Computed values

| formula | space group | case | functional | remark | result |
|---|---|---|---|---|---|
| C8H8CoN4O2S2 | P21/c | (010) surface, ending in H over H and C, from the bulk band edges | r2SCAN+rVV10 | - | conduction band minimum below the vacuum level 3.56 eV |
| HfO2 | Pca21 | F on O's site next to La on Hf's site | hybrid DFT (HSE06) | the host may rearrange around F_O–La_Hf(+2); shallow levels aren't counted | highest stable charge state q_max 2 e |
| wurtzite zinc oxide | - | (Mg_Zn–F_O) defect complex | hybrid DFT (HSE06) | - | spin magnetic moment in the +1 charge state 0 μ_B |
| (0 0 1)-oriented PtNi surface | C2/m, no. 12 | top layer Ni, then Pt | DFT (r2SCAN) | - | displacement of surface nickel atoms away from the middle of the slab -0.16 angstrom |
| chalcostibite-type copper antimony diselenide | - | Cu_Sb defect | r2SCAN+rVV10 with HSE06 band edges | further charges may be stable | no. of unpaired e⁻ (charge -1) 1; no. of unpaired e⁻ (charge -2) 0.00; no. of unpaired e⁻ (charge -4) 0.00 |
| ThBaBr6 | Pmma, no. 51 | H_i defect, growth conditions giving the lowest defect formation energy | r2SCAN+rVV10 with HSE06 band edges | - | formation energy (EF = Eg/2) 1.66 eV |
| zinc blende boron nitride | F-43m, no. 216 | Hf hopping between interstitial positions, q = +4 | DFT (r2SCAN) | - | migration barrier for 3D percolation 4.16 eV |
| CoPt3O8 | R-3m | - | r2SCAN+rVV10 | - | exfoliation energy per unit area 25.6 meV/Å²; E_exfoliation 68 meV/atom; exfoliation energy for a more favorable stacking order 27.6 meV/Å² |
| monoclinic barium disilicate | - | V_Ba⁰ defect, at (0.16, 0.45, 0.44), Wyckoff 8f, μ_Ba at the Ba-rich limit | DFT (r2SCAN) | - | energy of formation with atoms fixed at their unrelaxed positions 12.45 eV; change in net magnetisation 2 μ_B |
| HfVF6 | Fm-3m | (100) surface, ending in half a plane of F over HfVF4, 2 F and HfVF4 | r2SCAN+U | - | μ_loc (topmost V atoms) 2.23 μ_B |
| (02-21)-oriented MnNiCa3O6 surface | R-3c, no. 167 | top layer O, then CaNiO (out of CaNiO2) and O, from the bulk band edges | hybrid DFT (HSE06) | - | conduction band minimum below the vacuum level 2.16 eV |
| (0 0 1)-oriented AgDySe2 surface | P2_12_12_1, no. 19 | top layer Se, then DyAg, Se and Se, from the bulk band edges | DFT (r2SCAN) | 4f levels left out | conduction band minimum below the vacuum level 4.46 eV |